DFT results

Within TASK, substitutional carbon (C_O) with additional hydrogen near the a-SiO2/a-InGaZnO4 heterointerface (6.4 Å deep in a-InGaZnO4, measured from interface 2) (remark: one site in one model; one charge is only metastable; includes a wider rearrangement of the stack; an unsure charge correction; its depth differs with its charge; the same calculation in HSE06 missed its lab check) is found to have a transition level above valence band of amorphous InGaZnO4 (+5/+4) of 3.58 eV.

Within DFT (r2SCAN), a vacancy of N in BN (space group F-43m) (net spin 0 μB at charge +1 and 1 μB at charge 0) (remark: the carrier changes its orbital on the way; from an extrapolated curve; such barriers missed their lab check, and real ones can be far lower) is found to have a classical capture barrier from the configuration-coordinate curves (electron capture at charge +1) of 0.03 eV and a classical capture barrier from the configuration-coordinate curves (hole capture at charge 0) of 1.79 eV.